Relaxed structures from a DFT study of the reaction Rh(CH2CHCH2)3* → Rh(CH2CHCH2)2(CH2CHCH)* + H* on Rh(211) precovered with 7.9 NH per nm²

They can include metastable forms and reference structures, such as a clean host or a free molecule. Learned potentials proposed many of the starting structures, and made any amorphous part.

A slab (H14N14Rh120), relaxed in rev-vdW-DF2 with the first 60 atoms held:
148
Lattice="13.4753 0 0 -2.6951 13.2031 0 0 0 25" pbc="T T F"
Rh 6.738 0 6
Rh -0.27 1.32 6
Rh 6.199 2.641 6
Rh -0.808 3.961 6
Rh 5.66 5.281 6
Rh -1.347 6.601 6
Rh 5.121 7.922 6
Rh -1.887 9.242 6
Rh 4.582 10.562 6
Rh -2.426 11.883 6
Rh 2.156 0.44 6.778
Rh 8.624 1.76 6.778
Rh 1.617 3.081 6.778
Rh 8.085 4.401 6.778
Rh 1.078 5.721 6.778
Rh 7.546 7.042 6.778
Rh 0.539 8.362 6.778
Rh 7.007 9.682 6.778
Rh 0 11.002 6.778
Rh 6.468 12.323 6.778
Rh 11.05 0.88 7.556
Rh 4.043 2.2 7.556
Rh 10.511 3.521 7.556
Rh 3.504 4.841 7.556
Rh 9.972 6.161 7.556
Rh 2.965 7.482 7.556
Rh 9.433 8.802 7.556
Rh 2.426 10.122 7.556
Rh 8.894 11.443 7.556
Rh 1.887 12.763 7.556
Rh 0 0 8.334
Rh 6.468 1.32 8.334
Rh -0.539 2.641 8.334
Rh 5.929 3.961 8.334
Rh -1.078 5.281 8.334
Rh 5.39 6.601 8.334
Rh -1.617 7.922 8.334
Rh 4.851 9.242 8.334
Rh -2.156 10.562 8.334
Rh 4.312 11.883 8.334
Rh 8.894 0.44 9.112
Rh 1.887 1.76 9.112
Rh 8.355 3.081 9.112
Rh 1.347 4.401 9.112
Rh 7.816 5.721 9.112
Rh 0.808 7.042 9.112
Rh 7.277 8.362 9.112
Rh 0.27 9.682 9.112
Rh 6.738 11.002 9.112
Rh -0.269 12.323 9.112
Rh 4.312 0.88 9.89
Rh 10.78 2.2 9.89
Rh 3.773 3.521 9.89
Rh 10.241 4.841 9.89
Rh 3.234 6.161 9.89
Rh 9.702 7.482 9.89
Rh 2.695 8.802 9.89
Rh 9.163 10.122 9.89
Rh 2.156 11.443 9.89
Rh 8.624 12.763 9.89
Rh 13.202 1.318 10.639
Rh 6.187 2.629 10.64
Rh 12.665 3.961 10.646
Rh 11.586 9.241 10.648
Rh 11.045 11.884 10.64
Rh 4.022 13.202 10.645
Rh 5.656 5.28 10.67
Rh -1.338 6.603 10.662
Rh 5.127 7.923 10.672
Rh 4.574 10.565 10.667
Rh 2.159 0.433 11.399
Rh 8.595 1.755 11.433
Rh 1.593 3.085 11.433
Rh 8.06 4.4 11.418
Rh 1.083 5.732 11.417
Rh 7.533 7.048 11.447
Rh 0.533 8.351 11.443
Rh 6.998 9.674 11.425
Rh -0.014 10.998 11.413
Rh 6.446 12.322 11.417
Rh 11.08 0.891 12.154
Rh 4.012 2.192 12.159
Rh 10.526 3.521 12.17
Rh 3.485 4.859 12.172
Rh 9.948 6.17 12.199
Rh 2.965 7.474 12.218
Rh 9.396 8.801 12.199
Rh 2.407 10.094 12.194
Rh 8.894 11.431 12.163
Rh 1.86 12.745 12.161
Rh 0.02 0.003 13.027
Rh -0.533 2.609 12.995
Rh 5.93 3.883 13.012
Rh 12.339 5.255 12.988
Rh 11.782 7.94 13.012
Rh 4.826 9.264 13.025
Rh 11.261 10.584 12.966
Rh 4.271 11.927 13.028
Rh 6.55 1.317 13.081
Rh 5.334 6.563 13.072
Rh 1.869 1.696 13.692
Rh 8.988 0.508 13.803
Rh 8.458 3.049 13.76
Rh 0.189 9.748 13.84
Rh -0.327 12.378 13.778
Rh 1.276 4.326 13.857
Rh 7.772 5.659 13.871
Rh 6.739 11.075 13.867
Rh 0.681 7.055 14.14
Rh 7.204 8.358 14.224
Rh 8.683 12.78 14.426
Rh 4.391 0.898 14.491
Rh 10.89 2.235 14.45
Rh 3.758 3.479 14.497
Rh 9.244 10.161 14.491
N 5.558 2.611 14.635
Rh 10.267 4.796 14.632
Rh 3.196 6.139 14.59
Rh 9.764 7.442 14.597
Rh 2.725 8.86 14.58
N 3.463 12.949 14.625
N -0.198 5.354 14.696
N -0.766 8.263 14.697
N 5.745 9.617 14.717
Rh 2.129 11.454 14.668
N 6.331 6.665 14.753
N 0.248 11.179 15.228
N 8.426 4.352 15.251
N 6.889 12.502 15.267
H 6.174 2.746 15.447
H 4.074 13.073 15.446
N 2.464 4.506 15.488
H -0.65 5.233 15.615
N 2.023 7.355 15.61
H -1.243 8.2 15.609
N 8.624 8.696 15.615
H 5.189 9.719 15.586
H 5.896 6.47 15.666
N 10.516 6.223 15.947
N 3.003 10.198 15.99
H 8.093 4.293 16.223
H -0.135 11.106 16.179
H 6.606 12.433 16.253
H 2.06 4.404 16.428
H 1.785 7.302 16.611
H 8.443 8.729 16.628
H 9.924 6.125 16.792
H 2.396 10.046 16.817
